Computed values

compound & space group & case & theory & calculated bandgap energy [eV] \\
\hline
Ta$_2$W$_3$N$_5$ & Cm & - & DFT (LDA) & 0.00 \\
MoSeTe & P-6m2 & ε$_{biax}$ = -2.25% in the (0001) plane & GW (G0W0 from PBE) & 0.84 \\
V$_2$S$_5$ (vanadium pentasulfide) & I4/mmm & - & DFT-PBEsol & 0.00 \\
YAlO$_3$ (yttrium orthoaluminate) & R-3c & - & HSE06@PBE & 7.03 \\
TiNi$_2$AuZn$_2$ & P4mm & - & r²SCAN+SOC & 0.00 \\
GeSiN$_2$O & Cm & ε$_{biax}$ = -1.5% in the (001) plane & HSE06@PBE & 5.55 \\
CaCoOS & Cmcm & - & DFT-PBE & 0.00 \\
W$_2$TaSi$_6$ & C2/m & - & DFT-PBEsol & 0.00 \\
Cd3SSe2 & R3 & +2% biaxial strain in the (0001) plane & HSE06@PBE & 1.48 \\
InGaAlAs3 & Imm2 & +3% biaxial strain in the (100) plane & TPSS & 0.00 \\
rocksalt magnesium sulfide & Fm-3m & +3% equibiaxial strain in (001), other strain components zero & GW (G0W0 from PBE) & 3.92 \\
WMoS$_4$ & - & nanosheet, biaxially strained in plane by -1.5% & DFT-PBE & 1.78 \\
ZrSnO$_4$ & Cmmm & using the GeSnO$_4$ cell parameters & HSEsol & 4.56 \\
In$_2$AlN$_3$ & Cmc2$_1$ & +2.25% equibiaxial strain in (100), other strain components zero & HSE06@PBE & 1.43 \\
HfZrC$_2$ & R-3m & ε$_{biax}$ = +0.8% in the (11-20) plane & WC & 0.00 \\
RuPt & P-6m2 & at 2 GPa & SCAN & 0.00 \\